First-principles data

two-atom system of uncharged Ni and Pt in free space, lowest electronic state found, relative to the separate atoms by scalar-relativistic Hartree-Fock (remark: not checked against measurements; lacks spin-orbit coupling, which matters here) → interaction energy at a separation of 1 Å 158.8 eV, interaction energy at a separation of 1.1 Å 100.0 eV, interaction energy at a separation of 1.2 Å 64.08 eV, interaction energy at a separation of 1.3 Å 41.73 eV, interaction energy at a separation of 1.4 Å 27.02 eV, interaction energy at a separation of 1.5 Å 17.59 eV